DFT results

crystal  symmetry  case  method  near-Fermi-level density of states (DOS, window half-width ≈ 0.4 eV) [states/eV per atom]
Ca$_{3}$Pt$_{2}$Ge$_{3}$  P2$_{1}$/m  neutral interstitial carbon, 32-atom supercell  r2SCAN  0.442